Calculated properties

r2SCAN run on Si2 Ti1 (Fddd), mode I cleavage on (001), structure type C54, axis convention c > a > b, cut across a 2.13 Å interlayer gap, each face ending in both Ti and Si atoms finished: traction at a rigid opening displacement of 1.05 Å = 19.7 GPa, traction at a rigid opening displacement of 1.4 Å = 10.5 GPa, traction at a rigid opening displacement of 1.9 Å = 4.22 GPa, traction at a rigid opening displacement of 2.6 Å = 1.56 GPa, traction at a rigid opening displacement of 3.6 Å = 0.45 GPa
r2SCAN+rVV10 run on HfO2(001) (monoclinic, hydroxylated, 7.6 bridging OH/nm²), band of the O-H stretch of weakly hydrogen-bonded OH bonded to two Hf (2 modes per cell) at the reacting site after the step O-H* + HfCl4 → O-HfCl3* + HCl, 1.1 nm² surface cell (remark: the product may have lower forms) finished: d_avg of the bonds involved in the stretching mode = 0.964 Å, longitudinal Cartesian force constant between the bonded atoms = 47.9 eV/Å², d_HB(H···Cl) = 2.54 Å
r2SCAN run on LiNbO3 (R3c), LiNbO3-type structure, in tension along [2-1-10], other stresses relaxed finished: ΔV/V_0 at 8.7% tensile strain = 6.3 %, ΔV/V_0 at 10% tensile strain = 7.6 %, ΔV/V_0 at 12.5% tensile strain = 10.1 %
a mean-field microkinetic model on optB88-vdW//rev-vdW-DF2 (worse than guessing on published processes) run on thermal ALD of Al3Sc on Al/Sc-terminated Al3Sc(111) from Sc(MeCp)3, then Al(CH3)2Cl, then H2, doses: 10 Pa for 2 s then 100 Pa for 10 s then 100 Pa for 10 s, with 5 s purges (remark: this model missed its lab check; growth from the precursor alone may be false; the precursor already loosens a ligand as it lands; the model has no sink for the precursor's carbon, so any that stays limits growth; the cycles deposit an excess of the co-reactant's metal, with solid C favoured; the co-reactant alone keeps depositing its own metal; the precursor alone deposits more if its residues can form a compound) finished: net GPC (Al, 400 °C) = 18 atoms/nm², net GPC (Sc, 400 °C) = 0.00 atoms/nm²